Computed values

conversion of HF and Si(OH)3(SbH2) to SiF(OH)3 and SbH3 in an aqueous medium, 1 M undissociated species in pure water, implicit solvent only / LC-ωPBE-D3(BJ)/SMD//B3LYP-D4 (remark: checked against only a few measurements; the continuum hydrates HF too weakly) / free energy of reaction ΔGr (T = 25 °C) -121.8 kJ/mol
CH3CH2OH adsorbed on Ir(111) with a precoverage of 2.9 PF3 nm⁻², cell cross-section 1.03 nm^2 / r²SCAN+rVV10//rev-vdW-DF2 (remark: the same calculation in rev-vdW-DF2 missed its lab check on clean surfaces) / E_ads (negative if bound) -1.02 eV / weakening of adsorption relative to the clean surface (positive if weaker) -0.02 eV
the aqueous cleavage of the Si-H bond of Si(SiH3)3-H (a cluster model of silicon) by F⁻, 2 further explicit waters, etchant at 1 mol/L, associative path / DLPNO-CCSD(T)/CBS//B3LYP-D4 plus ωB97M-V/SMD solvation (remark: this method missed its lab check) / maximum Gibbs energy rise from the reactants or any minimum to a later transition state at 25 °C 109.2 kJ/mol / log10(k_Eyring/s⁻¹) per bond at 25 °C with 1 mol/L etchant -6.3
α-alumina (R-3c), Ni_Al center, charge -2, spin 1/2, about C1 symmetry, nucleus: Ni with 4 O at 1.97 to 2.24 Å, part of the defect and with the most spin / r²SCAN on HSE06 geometries (remark: transition-metal guests' couplings missed their lab check; much of the isotropic part may be the PAW potential's error; the orbital term is left out, and may be large) / A_iso(⁶¹Ni) 69.4 MHz
reaction RuF5* → RuF4* + F* on Al-terminated RuAl(100) precovered with 4.7 C2H5 per nm², cell cross-section 1.07 nm^2 / RPBE//rev-vdW-DF2 (remark: the layer rearranges into a higher form than its reference, and a lower one may exist; it may split as it lands) / forward activation barrier from the adsorbed reactant 0.78 eV
surface reaction MoI4_ads → MoI3_ads + I_ads on Mo(110) with 3.6 × 10¹⁴ cm⁻² of preadsorbed C2H5, cell cross-section 1.12 nm^2 / rev-vdW-DF2 (remark: the barrier may be too high, as the path starts above the reactants' lowest state; the saddle has no imaginary mode on a rigid slab; the layer rearranges into a higher form than its reference, and a lower one may exist) / transition-state Mo–I bond length for the bond being broken 3.04 Å / q_Bader(ads) at the TS -1.20 e / zero-point energy contribution to the forward activation barrier -0.01 eV
gas-phase transition state en route from OsO4 and HI to the addition product OsO3(OH)I, along the singlet reaction coordinate / ωB97X-D3(BJ) / imaginary frequency magnitude 1204 1/cm / Hirshfeld charge of the first reactant fragment 0.13 e
Si(110), with one H on each top Si atom, ordered monolayer of the alkyne C14H26 (Si-H* + R-C≡CH → Si-CH=CHR*, R = dodecyl), 4.79 molecules per nm², 2 per cell / optB88-vdW on rev-vdW-DF2 geometries (remark: not checked against measurements) / average reaction energy per adsorbate (uncoated surface and gas as reference, negative = favourable) -3.34 eV
gas-phase dissociative ionization e⁻ + VO(OEt)3 → VO(OEt)2 + OEt⁺ (rearranged) + 2 e⁻ / B2GP-PLYP-D3(BJ)//ωB97X-D3(BJ) (remark: not checked against measurements) / thermodynamic threshold (T = 0 K) 10.38 eV
4H-silicon carbide, Mg_Si–Be_Si pair, 4H polytype, charge 0, spin 1, on the hexagonal site of Si and the hexagonal site of Si, about C1 symmetry, nucleus: Mg with 4 C at 2.13 to 2.16 Å, part of the defect, 2.13 Å from the atom with the most spin / r²SCAN on HSE06 geometries (remark: may be spin-contaminated; the isotropic part lacks core polarization) / A_iso(²⁵Mg) 6.01 MHz / b(²⁵Mg) = (A∥ − a)/2 0.63 MHz
pentatitanium trisilicide (P63/mcm), Ar bound to the Si vacancy, Ar adjacent to 8 Ti, incl. Si vacancy formation, μ_Ar from Ar(g), μ_Si from pure Si / r²SCAN+rVV10 on rescaled r²SCAN geometries (remark: not checked against measurements) / energy of solution ΔE_sol (ZPE not included) 8.05 eV / energy of dissolution (r2SCAN ZPVE included) 8.08 eV
SiI3CH3* dissociation to SiI2CH3* and I* on C54-phase TiSi2(131) with mixed Si/Ti termination (indexed with a < b < c) / harmonic transition-state theory on r²SCAN+rVV10//rev-vdW-DF2 (remark: the same calculation in rev-vdW-DF2 missed its lab check on barriers; an adsorbate has partly split; it probably has a faster way to split; further bonds break past the saddle) / log10(k1/s⁻¹), forward step, T = 200 °C 12.2 / log10(k1/s⁻¹), forward step, T = 300 °C 12.2 / log10(k1/s⁻¹), forward step, T = 400 °C 12.2